| crystal | space group | case | method | remark | result |
|---|---|---|---|---|---|
| cubic Se₃W | Pm3̄m, no. 221 | (001) plane strained biaxially by +1.6% | DFT (r2SCAN) | doubtful: the k-mesh, or the interpolation on it, may be too coarse | shortest W–neighbor distance in the first coordination shell 2.437 Å; εzz (z normal to the (001) plane) -0.919 % |
| orthorhombic Bi₂O₆W | Aea2, no. 41 | - | DFT (r2SCAN) | doubtful: two programs disagree under PBEsol | shortest W–neighbor distance in the first coordination shell 1.793 Å |